Q: What does DFT (r2SCAN) give for Co substituting for Ni at the (110) twin boundary in MnP-type NiSi (one solute atom per 0.68 nm²) (remark: not checked against measurements)?
A: The solute binding energy at the most stable site relative to a substitutional site in bulk NiSi, negative if bound is -0.01 eV.

Q: What does DFT (r2SCAN) give for S substituting for Ni at the coincidence interface of Pnma NiSi(010) with Ta-terminated WC-type TaN(0001) (interfacial solute density of one atom per 1.42 nm², 5:19 surface cells in coincidence at 7.4°, TaN side strained by 3.5% and -3%) (remark: not checked against measurements; an idealized interface, with no sites tried inside the TaN)?
A: The solute binding energy at the most stable site relative to a substitutional site in bulk NiSi, negative if bound is -2.71 eV.